Calculated properties

Calculations on LiEuTi2O6 in R3 with r2SCAN yield a largest atomic moment of 5.94 μB, a magnetisation of 0.58 T and a lead of parallel spins over the best other order of 1 meV per magnetic atom.